Q: What does TASK give for CSe₂ (P4₂/mnm) (remark: doubtful)?
A: The reciprocal of the direction-averaged inverse hole effective mass is 1.182 mₑ.

Q: What does vdW-DF3-opt2 give for BaPdO3 (P63/mmc) (remark: doubtful)?
A: The reciprocal of the direction-averaged inverse hole effective mass is 2.603 mₑ.

Task: estimate the r²SCAN+D3(BJ) result for SeOI₂ (P2₁/m) (in the SOI₂ lattice).
Answer: reciprocal of the direction-averaged inverse hole effective mass 1.628 mₑ, G_VRH 8.83 GPa, E_VRH 21.28 GPa and ν_VRH 0.206

Q: What does rMGGAC give for NaB₆C (Amm2) (remark: doubtful)?
A: The reciprocal of the direction-averaged inverse hole effective mass is 0.504 mₑ.

Q: What does vdW-DF-cx give for brannerite-type ZnV2O6 (C2/m) (+2% uniaxial strain along [001], other dimensions held)?
A: The reciprocal of the direction-averaged inverse hole effective mass is 1.266 mₑ.

Task: estimate the mBJ result for zircon-type ScPO₄ (I4₁/amd) (uniaxially strained by +2.4% along [100], zero transverse strain) (remark: doubtful).
Answer: reciprocal of the direction-averaged inverse hole effective mass 3.362 mₑ

Task: estimate the rVV10 result for Bi₂OS₂ (P4/nmm).
Answer: reciprocal of the direction-averaged inverse hole effective mass 0.239 mₑ, G_VRH 26.51 GPa, E_VRH 70.05 GPa, C11 129.5 GPa and C12 68.25 GPa

Task: estimate the DFT (PBEsol) result for CsRb2CdF5 (Immm) (-2.25% biaxial strain in the (100) plane, other dimensions held) (remark: doubtful).
Answer: reciprocal of the direction-averaged inverse hole effective mass 1.892 mₑ